An interstitial gold atom (Auᵢ) in 4H-SiC (4H polytype, charge +2, spin 1/2, about Cs symmetry, nucleus: C with 4 Si at 1.88 to 1.89 Å, 2.86 Å from the atom with the most spin) was studied in HSE06, where its ¹³C isotropic hyperfine parameter a_iso equals 13.2 MHz, its dipolar part of the ¹³C hyperfine interaction, (A∥ − A_iso)/2 equals 3.95 MHz, its ∫(ρ↑ − ρ↓) dV over the atom's Voronoi cell equals 0.036 electrons, its s contribution to the site's PAW-sphere spin magnetisation equals 0.002 electrons and its spin-up minus spin-down p occupation in the atom's PAW sphere equals 0.021 electrons.
Vanadium (V, which isn't a vacancy) on C's site in C (space group Fd-3m) (charge -1, spin 1, about Td symmetry, nucleus: C with 4 C at 1.54 Å, 3.56 Å from the atom with the most spin, mean of 6 alike) was studied in PBEsol on HSE06 geometries, where its ¹³C isotropic hyperfine parameter a_iso equals -0.09 MHz, its dipolar part of the ¹³C hyperfine interaction, (A∥ − A_iso)/2 equals 0.44 MHz and its ∫(ρ↑ − ρ↓) dV over the atom's Voronoi cell equals 0.000 electrons.